DFT results

| Crystal | Space group | System | Functional | Electron effective mass [m_e] |
|---|---|---|---|---|
| Al4TeSe2S | - | two-dimensional crystal | PBEsol+D3 | 0.45 |
| trigonal ordered GaSe0.875S0.125 | P3m1 | 0.5 GPa | PBE+D3(BJ) | 0.12 |
| orthorhombic MgCd2S3 | Pmn21 | - | GGA-PBEsol | 0.17 |
| CaSn2ZnO4 | P4mm | - | r²SCAN | 0.70 |